Simulation summary

crystal	symmetry	theory	result
Fe$_{3}$Pt$_{4}$Ga	No. 123	DFT-r2SCAN	largest atomic moment 3.33 μB; magnetisation 1.12 T; size of the spin polarisation at Fermi level 57 %; lead of parallel spins over the best other order 21 meV per magnetic atom
ZrCoGe	No. 62	DFT-r2SCAN	largest atomic moment 1.18 μB; magnetisation 0.00 T; size of the spin polarisation at Fermi level 0.00 %; lead of parallel spins over the best other order -10 meV per magnetic atom
Ni2V8O15	C2/c	r²SCAN+U	largest atomic moment 1.63 μB; magnetisation 0.47 T; size of the spin polarisation at Fermi level 100 %; lead of parallel spins over the best other order -28 meV per magnetic atom
Ca2RuIrO6	C2/m	DFT-r2SCAN	largest atomic moment 1.04 μB; magnetisation 0.00 T; lead of parallel spins over the best other order -25 meV per magnetic atom